Crystal, Space group, System, Functional, Remark, Result
the gas-phase dissociative electron attachment e⁻ + Ru(Me-amd)2(CO)2 → Ru(Me-amd)(CO)2 + Me-amd⁻, -, "Me-amd: N,N'-dimethylacetamidinato", ωB97M-V//ωB97X-D3(BJ), not checked against measurements, "Eth (thermochemical, 0 K) 1.39 eV"
bare Ru(0001), -, "reaction Hf(NMe2)4 → Hf(NMe2)3* + NMe2* (Hf(NMe2)4 = tetrakis(dimethylamido)hafnium) at a full inhibitor layer of methanesulfonic acid (bound by MeSO3H → CH3SO3* + ½ H2; 5.7 per nm²), 1.57 nm² cell, gas at 10 Pa", transition-state theory on optB88-vdW//r²SCAN+rVV10, "not checked against measurements; a structure isn't fully relaxed; an inhibitor lifts off the surface, over an unknown barrier; from a constrained structure, not a true saddle; includes a rearrangement of the surface; the inhibitors move aside, over an unknown barrier; with estimated vibrations", log10 of the rate constant from the adsorbed state in s⁻¹ at 250 °C -27.3
oxygen-doped wurtzite Al₀.₇₅Sc₀.₂₅N (6.25% of the anion sites) with 2.08% compensating cation vacancies, -, "(0001) film at +2% biaxial strain, one quasi-random Al35Sc12N45O3 cell", r2SCAN meta-GGA, not checked against measurements, stiffened longitudinal acoustic velocity along c 8.98 km s⁻¹
"HCl adsorbate on TaSi₂(101̄2), Si-terminated", -, -, rev-vdW-DF2, -, d(Cl–H) in the adsorbate 1.31 Å
an O vacancy in amorphous In-Ga-Zn oxide (In:Ga:Zn = 3:2:1), -, "174-atom sample no. 2, Fermi level at the conduction band minimum, against ½O2", HISS, a learned potential made the glass; not checked against measurements, min. E_f over sites (charge state 0) 1.93 eV
diamond (carbon), -, "Siᵢ migration, path: the lowest for long-range travel, charge 0", HSE06 hybrid DFT, a change of spin could lower the barrier; the same calculation in r2SCAN missed its lab check, "ΔP_min, lowest principal value of the transition-state elastic dipole tensor less the orientational average of the ground-state one (P > 0 for expansion) -42.8 eV; second-largest eigenvalue of the migration dipole tensor P_sad − ⟨Pgs⟩, ground state averaged over its orientations, positive sign for dilation 4.6 eV; max. principal value of the migration dipole tensor, transition state minus orientational average of the ground state (> 0 for expansion) 26.2 eV"
dissociative electron attachment to gas-phase (COF)₂ yielding F⁻ and OCFCO, -, parent molecule: oxalyl fluoride, r²SCAN-D4//ωB97X-D3(BJ), not checked against measurements, "Eth (thermochemical, 0 K) 1.57 eV"
monoclinic zirconia, P2₁/c, "Oᵢ defect, charge -1, spin 1/2, about C1 symmetry, nucleus: Zr with 7 O at 2.06 to 2.29 Å, 3.19 Å from the atom with the most spin", DD-PBE0 on HSE06 geometries, this charge is never the stable one, site spin magnetisation (Voronoi-cell integration) -0.006 electrons